Computed values

At the DFT-HSE06 level, Sc4SiSe2S (Pmmm, no. 47) (remark: doubtful: it includes the strain energy of another functional's geometry) shows a total energy with respect to the I4/mmm-ordered phase of 18.31 meV/atom.
According to PET-OMat-S (machine-learned potential), CdSn2S3 (I4/mmm, no. 139) (chemically ordered, I4mm) (remark: doubtful: it includes the strain energy of another functional's geometry) has a total energy with respect to the I4/mmm-ordered phase of 0.030 meV/atom.
At the DFT-r2SCAN level, Pt2Ag (Cmmm) (remark: doubtful) shows a total energy with respect to the I4/mmm-ordered phase of 17.95 meV/atom.
At the vdW-DF-cx level, Ti2Ag (Cmcm) (remark: doubtful: it includes the strain energy of another functional's geometry) shows a total energy with respect to the I4/mmm-ordered phase of 148.0 meV/atom.
At the DFT-HSE06 level, Ti6MoCu (Pmmm) (remark: doubtful: it includes the strain energy of another functional's geometry) shows a total energy with respect to the I4/mmm-ordered phase of 6.538 meV/atom.
According to PET-OMAD-S (machine-learned potential), In4SiS3 (Pmmm, no. 47) has a total energy with respect to the I4/mmm-ordered phase of 6.803 meV/atom.
According to DFT-PBEsol, Sr6ZnAl (Cmmm, no. 65) (remark: doubtful) has a total energy with respect to the I4/mmm-ordered phase of -2.717 meV/atom.
According to SevenNet-l3i5 (machine-learned potential), TiNbRh6In4 (Cmmm, no. 65) has a total energy with respect to the I4/mmm-ordered phase of -1.033 meV/atom.
According to PET-OMAD-S (machine-learned potential), Ca4Zn2N2BiSb (P4/mmm) (P4/mmm order with 100% unlike pairs) has a total energy with respect to the I4/mmm-ordered phase of -0.720 meV/atom.
At the MACE-MPA-0 (machine-learned potential) level, CoNiAu2Sn8 (Pmmm) shows a total energy with respect to the I4/mmm-ordered phase of -0.099 meV/atom.
At the DFT-r2SCAN level, Cs2NaLaBr2Cl4 (P4/mmm, no. 123) (33% unlike-species pairs, P4/mmm ordering) (remark: doubtful: it includes the strain energy of another functional's geometry) shows a total energy with respect to the I4/mmm-ordered phase of 51.82 meV/atom.
According to r2SCAN-L, Ta3HfO8 (Pmmm, no. 47) (remark: doubtful: it includes the strain energy of another functional's geometry) has a total energy with respect to the I4/mmm-ordered phase of 0.333 meV/atom.
At the r2SCAN-L level, Sc2Hf2Pd9Pt3 (Fmm2, no. 42) (remark: doubtful: it includes the strain energy of another functional's geometry) shows a total energy with respect to the I4/mmm-ordered phase of 2.585 meV/atom.
At the EAM (force field) level, Ta6WMo (Cmmm, no. 65) shows a total energy with respect to the I4/mmm-ordered phase of -0.579 meV/atom.
At the SevenNet-0 (machine-learned potential) level, Ir3CuZn4 (Cmmm, no. 65) shows a total energy with respect to the I4/mmm-ordered phase of 2.110 meV/atom.
According to PET-MAD-S 1.6 (machine-learned potential), Zr4PtIn2Ga (P4mm, no. 99) has a total energy with respect to the I4/mmm-ordered phase of -13.23 meV/atom.
At the MACE-MPA-0 (machine-learned potential) level, Au6InGe (Cmmm, no. 65) shows a total energy with respect to the I4/mmm-ordered phase of 0.678 meV/atom.
According to WC, TaW2Mo5 (P42/mmc) (remark: doubtful: it includes the strain energy of another functional's geometry) has a total energy with respect to the I4/mmm-ordered phase of 0.747 meV/atom.
According to optPBE-vdW, Mg4Pd3Cu (Pmmm, no. 47) (remark: doubtful: it includes the strain energy of another functional's geometry) has a total energy with respect to the I4/mmm-ordered phase of -0.479 meV/atom.
According to HSEsol, Sc4BiSe3 (Pmmm, no. 47) (remark: doubtful: it includes the strain energy of another functional's geometry) has a total energy with respect to the I4/mmm-ordered phase of -12.50 meV/atom.
According to DFT-r2SCAN, MoRu4Al3 (Pmmm) (remark: doubtful) has a total energy with respect to the I4/mmm-ordered phase of 7.066 meV/atom.
According to DFT-r2SCAN, Sc2TiN3 (Cmmm, no. 65) (remark: doubtful) has a total energy with respect to the I4/mmm-ordered phase of 4.956 meV/atom.
At the HISS level, Ti6CuRhPt4 (Pmmm, no. 47) (remark: doubtful: it includes the strain energy of another functional's geometry) shows a total energy with respect to the I4/mmm-ordered phase of -14.64 meV/atom.
At the MACE-MPA-0 (machine-learned potential) level, Ir2Ni (Cmmm, no. 65) shows a total energy with respect to the I4/mmm-ordered phase of 21.18 meV/atom.